DFT (PBE) predicts that the point defect V_{Zr}^{0} in ZrN (I4/mmm, tetragonal) (biaxial ε_∥ = -3% on (001), 32 atoms/cell) has a near-Fermi-level density of states (DOS, window half-width ≈ 0.4 eV) of 0.311 states/eV per atom.
DFT (r2SCAN) predicts that In substituting for Cd in CdO (Fm-3m) (12.5% In) has a near-Fermi-level density of states (DOS, window half-width ≈ 0.4 eV) of 0.059 states/eV per atom.
DFT (r2SCAN) predicts that the point defect Ga_{Si} (site 5 of 5) in Si5C3Ge2 (Cm, monoclinic) (6.67% Ga doping) has a near-Fermi-level density of states (DOS, window half-width ≈ 0.4 eV) of 0.119 states/eV per atom.
DFT (PBE) predicts that Sb substituting for As (9-fold site) in Cu2MnNiAs2 (P21/m) (12.5% Sb) has a near-Fermi-level density of states (DOS, window half-width ≈ 0.4 eV) of 0.496 states/eV per atom, a spin polarization near the Fermi level of 1.98 %, a total spin moment per cell of 13.68 μ_B and a highest spin moment of any atom of 3.488 μ_B.
DFT (r2SCAN) predicts that Zr2N (P4_2/mnm, tetragonal) has a near-Fermi-level density of states (DOS, window half-width ≈ 0.4 eV) of 0.460 states/eV per atom.
DFT (r2SCAN) predicts that Ta3TiSi8 (C222) has a near-Fermi-level density of states (DOS, window half-width ≈ 0.4 eV) of 0.281 states/eV per atom.
PW91 predicts that Hg substituting for In in InCu3O2 (R-3m) (1 in 4) (remark: doubtful) has a near-Fermi-level density of states (DOS, window half-width ≈ 0.4 eV) of 0.154 states/eV per atom.
GFN1-xTB (tight binding) gives B substituting for Ge in diamond-cubic Ge (Fd-3m) (1 in 32) a near-Fermi-level density of states (DOS, window half-width ≈ 0.4 eV) of 0.179 states/eV per atom.
DFT (r2SCAN) predicts that SnSi2Ge3 (P3m1, trigonal) has a near-Fermi-level density of states (DOS, window half-width ≈ 0.4 eV) of 0.054 states/eV per atom.
DFT (PBE) predicts that WSiGe (Pmmn, orthorhombic) has a near-Fermi-level density of states (DOS, window half-width ≈ 0.4 eV) of 0.226 states/eV per atom.
AM05 gives CoNi3Si8 (Pmmm, orthorhombic) a near-Fermi-level density of states (DOS, window half-width ≈ 0.4 eV) of 0.184 states/eV per atom.
DFT (r2SCAN) predicts that the point defect Sn_{In} (site 2 of 2) in CuIn2Al3O8 (P1, triclinic) (substituted fraction x = 1/4) has a near-Fermi-level density of states (DOS, window half-width ≈ 0.4 eV) of 0.048 states/eV per atom.
DFT (PBEsol) gives the point defect Ge_{Ga} in Cu2MnGaTe4 (I-4, tetragonal) (substituted fraction x = 1/4) a near-Fermi-level density of states (DOS, window half-width ≈ 0.4 eV) of 0.295 states/eV per atom, a spin polarization near the Fermi level of 57.60 %, a total spin moment per cell of 16.98 μ_B and a highest spin moment of any atom of 3.828 μ_B.
WC gives Rh3Co2Ni (R32, rhombohedral) a near-Fermi-level density of states (DOS, window half-width ≈ 0.4 eV) of 1.266 states/eV per atom, a spin polarization near the Fermi level of -16.47 % and a highest spin moment of any atom of 1.866 μ_B.
revPBE gives Fe2Pt3PdNi2 (Cmmm, orthorhombic) a near-Fermi-level density of states (DOS, window half-width ≈ 0.4 eV) of 0.878 states/eV per atom, a spin polarization near the Fermi level of -52.19 % and a highest spin moment of any atom of 3.296 μ_B.
DFT (r2SCAN) gives the point defect Si_{Ga} in Nb3Ga2 (P4/mbm, tetragonal) (25% Si doping) a near-Fermi-level density of states (DOS, window half-width ≈ 0.4 eV) of 0.360 states/eV per atom.
revTPSS gives CsHg2 (Fd-3m) (remark: doubtful) a near-Fermi-level density of states (DOS, window half-width ≈ 0.4 eV) of 0.731 states/eV per atom.
DFT (r2SCAN) predicts that Ni3SnPbS2 (R-3m) (remark: doubtful) has a near-Fermi-level density of states (DOS, window half-width ≈ 0.4 eV) of 0.451 states/eV per atom.
vdW-DF-C09 predicts that pyrite-type PdSb2 has a near-Fermi-level density of states (DOS, window half-width ≈ 0.4 eV) of 0.346 states/eV per atom.
DFT (r2SCAN) predicts that the point defect V_{B}^{0} (site 2 of 2) in LaLuRh6B4 (P6/mmm, hexagonal) (36-atom host supercell) has a near-Fermi-level density of states (DOS, window half-width ≈ 0.4 eV) of 0.367 states/eV per atom.
PBE+D4 predicts that Au3Cu (Pm-3m) has a near-Fermi-level density of states (DOS, window half-width ≈ 0.4 eV) of 0.302 states/eV per atom.
DFT (r2SCAN) predicts that Al3NPSb (Cm, monoclinic) has a near-Fermi-level density of states (DOS, window half-width ≈ 0.4 eV) of 0.126 states/eV per atom.
DFT (PBEsol) predicts that a neutral Ga vacancy (next to 1 C and 3 O) in Ga2CO (P3m1) (36-atom cell) has a near-Fermi-level density of states (DOS, window half-width ≈ 0.4 eV) of 0.154 states/eV per atom.
LAK gives the point defect V_{Ru}^{0} (site 1 of 2) in TiRu2IrO8 (Cmm2, orthorhombic) (24-atom host supercell) a near-Fermi-level density of states (DOS, window half-width ≈ 0.4 eV) of 0.568 states/eV per atom.
r²SCAN+rVV10 gives β-TiCl3 (P63/mcm) (remark: doubtful) a near-Fermi-level density of states (DOS, window half-width ≈ 0.4 eV) of 0.383 states/eV per atom and a spin polarization near the Fermi level of 28.61 %.
DFT-LDA gives HfTi5N6 (P-1, triclinic) a near-Fermi-level density of states (DOS, window half-width ≈ 0.4 eV) of 0.401 states/eV per atom.
PBE+D3(BJ) gives the point defect Pt_{i}^{0} in 1T-PtSe2 (P-3m1, trigonal) (biaxial ε_∥ = -1.5% on (0001), 27 atoms/cell) a near-Fermi-level density of states (DOS, window half-width ≈ 0.4 eV) of 0.372 states/eV per atom.
PBEsol+D3(BJ) gives the point defect Ba_{Ca} in CaLi2 (I4_1/amd, tetragonal) (substituted fraction x = 1/8) a near-Fermi-level density of states (DOS, window half-width ≈ 0.4 eV) of 0.772 states/eV per atom.
DFT (PBEsol) gives a neutral Au-on-Fe antisite (next to 8 Fe and 4 Pt) in Fe6PtAu (P4/mmm) (32-atom cell) a near-Fermi-level density of states (DOS, window half-width ≈ 0.4 eV) of 0.989 states/eV per atom, a spin polarization near the Fermi level of -44.45 %, a total spin moment per cell of 61.7 μ_B and a highest spin moment of any atom of 2.679 μ_B.
DFT (r2SCAN) predicts that the point defect Ni_{Si} (14-fold site) in TiTaSi4 (F222, orthorhombic) (substituted fraction x = 1/24) has a near-Fermi-level density of states (DOS, window half-width ≈ 0.4 eV) of 0.320 states/eV per atom.
r²SCAN+rVV10 gives HfNi2Si2 (I4/mmm, tetragonal) a near-Fermi-level density of states (DOS, window half-width ≈ 0.4 eV) of 0.496 states/eV per atom.
revPBE+D3(BJ) predicts that the point defect V_{Li}^{0} (4-fold site) in Li2AuAlAs2 (R3m, rhombohedral) (24-atom host supercell) has a near-Fermi-level density of states (DOS, window half-width ≈ 0.4 eV) of 0.125 states/eV per atom.